When a neutral In vacancy in Zr6AgIn [Pm-3] (32-atom cell) is calculated with LDA, the density of states within about 0.4 eV of the Fermi energy is 1.126 states/eV per atom.